| compound | symmetry | system | method | remark | result |
|---|---|---|---|---|---|
| amorphous mixed oxide of indium, gallium and zinc in the atomic proportions 10:1:1 | - | In atom (bonded to 6 O; 3.56 Å from the defect) at an O vacancy holding two H (charge +2; as one H on metal and a hydroxyl; the missing O was bonded to 2 In and 1 Ga; nearest metals Ga at 1.8 Å, In at 2.0 Å, In at 2.3 Å, In at 3.2 Å and In at 3.5 Å) | LAK on r²SCAN geometries | such values missed their lab check, which had only other elements; a learned potential made the glass | ¹¹⁵In C_Q 156 MHz |
| pristine (110) facet of Ta | - | ordered monolayer of the thiol C11H24OS (R-SH → RS* + ½ H2, R = 11-hydroxyundecyl), packing density 4.35 molecules/nm², 1 per supercell | rev-vdW-DF2 | this kind of calculation missed its lab check; such tilts were far too large | tail tilt angle θ from the surface normal 37 deg |
| O interstitial in the interfacial region of amorphous Al2O3 on the (-201) surface of β-Ga2O3 | - | d = 3.1 Å from interface 1 into a-Al2O3, first shell: 2 Al / 1 O (charge +2), 3 Al (charge -2) | HISS | one site in one model; its depth differs with its charge; the same calculation in HSE06 missed its lab check | effective electron correlation energy, U_eff, of the defect in charge state +1 1.20 eV; effective electron correlation energy, U_eff, of the defect in charge state 0 1.29 eV; effective electron correlation energy, U_eff, of the defect in charge state -1 -0.99 eV |
| indium gallium zinc oxide | - | O primary knock-on atom (PKA), Ga/Zn-ordered layered cell with b shortest and c longest, coordinated by 1 Ga and 3 In, 182-atom cell, 0 K, kick direction [1 -0.25 -0.31], 65° off the closest bond direction, missing the O atom 4.5 Å downrange by 0.7 Å, one MD trajectory at 13.1 eV recoil energy | r²SCAN molecular dynamics | may be off, as a trajectory didn't conserve energy well | PKA displacement magnitude Δr(t = 314.15 fs) 3.72 angstrom |
| zincite (zinc monoxide) | - | vanadium incorporated on the zinc sublattice, 1 × 10^20 defects per cm^3, each with charge +1 and 2 unpaired electrons, no phonon scattering by free carriers | r²SCAN + T-matrix and Boltzmann transport | this method missed its lab check on dopants that give free carriers; the defect's scattering is probably a little low; leaves out scattering by the defect's spin or reorientation | average phonon-defect scattering rate at 1.5 THz 0.59 ns⁻¹; average phonon-defect scattering rate at 2 THz 1.7 ns⁻¹; average phonon-defect scattering rate at 3 THz 15 ns⁻¹; average phonon-defect scattering rate at 4 THz 12 ns⁻¹ |
| monoclinic hafnium(IV) oxide | - | lithium–nitrogen defect pair (Li_i–N_O), charge 0, on the O site with 4 Hf at 2.14 to 2.25 Å, atom: Li with 4 O at 1.82 to 2.15 Å, 1 N at 2.09 Å and 3 Hf at 2.40 to 2.81 Å, part of the defect | HSE06 ΔSCF on r²SCAN geometries | such values missed their lab check, which had only other elements | Li 1s binding energy minus that of lithium substituting for hafnium in charge state -3 0.52 eV |
| an extra Hf atom in amorphous Ni50Zr50 | - | relaxed from the largest voids, mean over sites | r²SCAN | a learned potential made the glass | QTAIM charge of Hf at the saddle point of the hop with the smallest migration barrier 0.75 e; Bader volume of Hf at the saddle point of the lowest-barrier hop 17.9 Å³; magnetic moment of Hf at the saddle point of the lowest-barrier hop 0 Bohr magnetons; nearest-neighbor distance of Hf at the saddle point of the lowest-barrier hop 2.47 angstrom |
| reaction Ru(EtCp)* + H* → Ru* + EtCpH* on Al/Ru-terminated RuAl(110) | - | EtCpH: 1-ethylcyclopentadiene | r²SCAN+rVV10//rev-vdW-DF2 | the same calculation in rev-vdW-DF2 missed its lab check; DFT didn't follow the whole path; the slab's lower magnetic state isn't used | reaction barrier referenced to the separately adsorbed reactants 2.32 eV |
| rock-salt-structured MgO with 4 Y-for-Mg substitutions and 2 Mg vacancies among 16 formula units | - | energetically preferred among sampled configurations, mechanically free, C2 structure | GGA-PBEsol | not checked against measurements | minimum Γ-point optical phonon wavenumber (30-atom cell, without LO/TO splitting) 98 cm^-1; highest Γ-point optical phonon frequency (30-atom cell, without LO-TO splitting) 677 cm^-1 |
| monoclinic ZrO2 | P21/c | Ga on Zr's site next to Nb on Zr's site, charge -1, spin 1/2, about C1 symmetry, nucleus: O with 3 Zr at 2.15 to 2.27 Å and 1 Nb at 2.25 Å, 2.25 Å from the atom with the most spin | HSE | - | smallest-magnitude principal value of the ¹⁷O hyperfine tensor 2.74 MHz; intermediate-magnitude principal value of the ¹⁷O hyperfine tensor -4.00 MHz; ¹⁷O principal hyperfine coupling constant (largest in magnitude) 4.14 MHz; core-polarisation term of the isotropic ¹⁷O HFCC 0.62 MHz |
| amorphous In-Ga-Zn oxide (In:Ga:Zn = 2:1:1) | - | O atom (of those within 4 Å) whose 1s level changes most at an O vacancy holding two H (charge 0) | HSE06 ΔSCF on r²SCAN geometries | not checked against measurements; a learned potential made the glass; some sites include a lasting rearrangement of the glass | ΔEB(O 1s) relative to the O average in the defect-free film (mean of 8 sites) 0.03 eV; minimum ΔEB(O 1s) over 8 sites, referenced to the mean for O in the defect-free film -0.50 eV; highest O 1s core-level shift among 8 sites, relative to the mean O 1s binding energy of the defect-free film 0.67 eV; 1-sigma scatter of the oxygen 1s core-electron binding energy shift (ΔCEBE) across 8 sites 0.38 eV |
| β-Si3N4(0001) surface terminated with 6.0 NH2 and 6.0 NH per nm² | - | band of the bend of NH bonded to two Si (the higher in wavenumber of 2 such; one mode per cell) at the reacting site before the step N-H* + N-Hf(NH2)3* → (N)2Hf(NH2)2* + NH3 (earlier: HfCl4 binds at N-H and loses Cl as HCl, then NH3 replaces the grafted group's Cl with NH2, releasing HCl (three times)), A_cell = 1.5 nm² | r²SCAN+rVV10 | such values missed their lab check in r2SCAN+rVV10 | harmonic wavenumber 1272 cm^-1; harmonic frequency ω of the deuterated analog (D for H) 1022 cm^-1 |
| gallium(III) antimonide-I | - | antimony vacancy (V_Sb), M_tot = 0 μ_B at q = +1, M_tot = 1 μ_B at q = 0 | HSE | one charge is never the lowest (negative U); such energies were too low in their lab check | vertical photoionization energy for electron emission from charge state 0 0.68 eV; vertical photoluminescence energy for hole capture at charge 0 0.08 eV |
| dissociation of adsorbed HCOOH into adsorbed CHOH and O on Ir(111) with 1.9 preadsorbed Cp ligands per nm² | - | lateral cell area: 1.61 nm² | r²SCAN+rVV10//rev-vdW-DF2 | the same calculation in rev-vdW-DF2 missed its lab check on clean surfaces' barriers; the layer has a lower arrangement that the search missed; the clean surface's cell may differ in width | ΔETS relative to the clean surface (gas-phase reference for both) -0.01 eV |
| amorphous mixed oxide of indium, gallium and zinc in the atomic proportions 1:4:1 | - | O atom (bonded to 3 Ga; 3.00 Å from the defect) at an O vacancy (charge +2; the missing O was bonded to 2 In and 1 Ga; nearest metals In at 2.3 Å, Ga at 2.7 Å, In at 2.8 Å, Ga at 3.1 Å and Ga at 3.3 Å) | LAK on r²SCAN geometries | such values missed their lab check; a learned potential made the glass | C_Q (e²qQ/h) of ¹⁷O 5.83 MHz |
| O diffusion along the coincidence interface of Ir(111) with N-terminated wurtzite AlN(000-1) | - | 4:3 coincidence cell, rotation angle 30°, AlN strained by 1% and 1% | r²SCAN | this method missed its lab check; an idealized interface; metastable, as the host can rebuild around the defect | Arrhenius activation energy for diffusion along [-101], including any point-defect formation term 0.98 eV; Arrhenius activation energy for diffusion along [1-21], including any point-defect formation term 0.98 eV; activation energy in the easiest direction minus the bulk value -1.88 eV; effective boundary activation energy with segregation, Qgb + E_seg, minus the bulk activation energy (lowest-Q direction) -4.05 eV |